Computed values

amorphous Ga2O3, O atom (neighbours Ga at 1.92 Å (which has 5 O), Ga at 1.96 Å (3 O), Ga at 2.03 Å (5 O), Ga at 2.10 Å (5 O); 3.53 Å from the defect) at an O vacancy (charge 0; the missing O was bonded to 3 Ga; nearest metals Ga at 1.2 Å, Ga at 1.9 Å, Ga at 2.5 Å, Ga at 3.3 Å and Ga at 3.4 Å), 1 eV broadening, energy scale calibrated to ZnO's measured peak
functional: LAK with a full core hole on r²SCAN geometries
remark: such values missed their lab check; a learned potential made the glass; includes a lasting rearrangement of the glass
oxygen K-edge photoabsorption onset (defined by σ reaching 0.25 Mb): 532.73 eV
centroid energy of the O K-edge absorption spectrum between 528 and 548 eV: 539.22 eV
E_peak (O K-edge XAS, peak 1 of 6): 534.1 eV
energy of the 2nd of 6 peaks in the O K-edge XANES: 537.2 eV
energy of the 3rd of 6 peaks in the O K-edge XAS spectrum: 539.4 eV
O K-edge XANES peak energy (peak 4 of 6): 541.6 eV

amorphous In-Ga-Zn oxide (In:Ga:Zn = 1:1:2), O atom (neighbours Ga at 1.86 Å (which has 4 O), Zn at 1.99 Å (4 O), In at 2.17 Å (4 O), Zn at 2.21 Å (5 O); 3.74 Å from the defect) at an O vacancy (charge 0; the missing O was bonded to 2 In and 2 Zn; nearest metals Zn at 1.7 Å, In at 1.8 Å, In at 2.5 Å, Zn at 2.6 Å and Zn at 3.5 Å), 1 eV broadening, energy scale calibrated to ZnO's measured peak
functional: r²SCAN with a full core hole
remark: such values missed their lab check; a learned potential made the glass
oxygen K-edge photoabsorption onset (defined by σ reaching 0.25 Mb): 532.26 eV
centroid energy of the O K-edge absorption spectrum between 528 and 548 eV: 538.50 eV
O K-edge absorption peak energy (single peak): 536.5 eV

a-InGaZnO4 at a low density of 5.24 g/cm³, O atom (neighbours Zn at 1.90 Å (which has 3 O), Ga at 1.96 Å (5 O), In at 2.23 Å (5 O), In at 2.49 Å (5 O); 3.26 Å from the defect) at an O vacancy (charge +2; the missing O was bonded to 1 Ga and 2 Zn; nearest metals Zn at 2.1 Å, Zn at 3.1 Å, Zn at 3.3 Å, Zn at 3.4 Å and In at 3.4 Å), 1 eV smearing, energy calibration from the experimental ZnO peak position
functional: r²SCAN with half a core hole
remark: such values missed their lab check; a learned potential made the glass; includes a lasting rearrangement of the glass
oxygen K-edge photoabsorption onset (defined by σ reaching 0.25 Mb): 531.28 eV
centroid energy of the O K-edge absorption spectrum between 528 and 548 eV: 538.71 eV
E_peak (O K-edge XAS, peak 1 of 2): 534.5 eV
energy of the 2nd of 2 peaks in the O K-edge XANES: 538.5 eV

amorphous In-Ga-Zn oxide (In:Ga:Zn = 2:1:2), O atom (neighbours Ga at 1.87 Å (which has 5 O), Zn at 1.97 Å (4 O), In at 2.23 Å (5 O), In at 2.31 Å (6 O); 2.96 Å from the defect) at an O vacancy (charge 0; the missing O was bonded to 2 In and 2 Zn; nearest metals Zn at 1.6 Å, Zn at 1.7 Å, In at 1.9 Å, In at 2.6 Å and Ga at 3.4 Å), 1 eV broadening, energy scale calibrated to ZnO's measured peak
functional: r²SCAN with a full core hole
remark: such values missed their lab check; a learned potential made the glass
oxygen K-edge photoabsorption onset (defined by σ reaching 0.25 Mb): 532.21 eV
centroid energy of the O K-edge absorption spectrum between 528 and 548 eV: 538.53 eV
E_peak (O K-edge XAS, peak 1 of 2): 535.2 eV
energy of the 2nd of 2 peaks in the O K-edge XANES: 538.1 eV